Calculated properties

Compound, Space group, Case, Theory, Result
Hf3InP, No. 63, +0.8% uniaxial strain along [010], r2SCAN, mean density of states in a window of roughly ±0.2 eV centred on EF 0.625 states/eV per atom
AgPbSBr, No. 129, -, PBEsol, mean density of states in a window of roughly ±0.2 eV centred on EF 0.151 states/eV per atom
Rh3NiGa2, P-3m1, -, r2SCAN, mean density of states in a window of roughly ±0.2 eV centred on EF 0.502 states/eV per atom; spin polarisation near the Fermi level -62.92 %; maximum atom-resolved spin moment 1.019 Bohr magnetons
Sr3PtAl2InSn2, No. 38, -, rMS-RPBEl, mean density of states in a window of roughly ±0.2 eV centred on EF 0.404 states/eV per atom
Ta2Co3NiSi4, No. 21, on the lattice of Hf2Co3NiSi4, PBEsol, mean density of states in a window of roughly ±0.2 eV centred on EF 0.769 states/eV per atom; Hill shear modulus 83.58 GPa; Hill-averaged Young's modulus 218.0 GPa; Voigt-Reuss-Hill Poisson ratio ν_VRH 0.304; polycrystalline longitudinal sound velocity 5.730 km s⁻¹; transverse acoustic velocity vT in polycrystalline form 3.041 km s⁻¹
La2CoPtC, P4/mmm, -, r2SCAN, mean density of states in a window of roughly ±0.2 eV centred on EF 0.487 states/eV per atom; Hill shear modulus 37.38 GPa; Hill-averaged Young's modulus 100.7 GPa; elastic stiffness coefficient c11 181.8 GPa; elastic stiffness coefficient c12 74.69 GPa; elastic stiffness coefficient c13 43.97 GPa
Ba5In, P4/mmm, -, r2SCAN, mean density of states in a window of roughly ±0.2 eV centred on EF 1.431 states/eV per atom
CrB-type niobium monoboride, No. 63, "+3% biaxial strain in the (010) plane, other dimensions held", rev-vdW-DF2, mean density of states in a window of roughly ±0.2 eV centred on EF 0.249 states/eV per atom; average Fermi velocity 5.371 10⁵ m/s
Ba2Cu2MnO2Se2, I4/mmm, -, PBEsol, mean density of states in a window of roughly ±0.2 eV centred on EF 0.309 states/eV per atom; spin polarisation near the Fermi level -78.53 %; maximum atom-resolved spin moment 3.556 Bohr magnetons
Pt3Pd5, No. 119, -, LDA, mean density of states in a window of roughly ±0.2 eV centred on EF 1.929 states/eV per atom
LaInH6, No. 166, on the lattice of LaRhH6, optB86b-vdW, mean density of states in a window of roughly ±0.2 eV centred on EF 0.104 states/eV per atom
Ba2SrIrSe6, Fm-3m, -, LAK, mean density of states in a window of roughly ±0.2 eV centred on EF 1.401 states/eV per atom